First-principles data

Q: What does r2SCAN give for germanium at the coincidence-lattice interface of rhodium (111) with the (0001) face of β-phase Si3N4 (energetically preferred site, 1.56 nm² of interface per solute atom, 25:3 surface cells matched at 30°, mismatch strain of 2% and 2% taken up by Si3N4) (remark: an idealized interface, with no sites tried inside the Si3N4)?
A: The minimum Ge-Rh distance from the solute is 2.46 angstrom, the minimum Ge-N distance from the solute is 3.28 angstrom, the q_Bader of the Ge solute is 0.53 e and the Ge solute Voronoi volume is 14.7 Å3.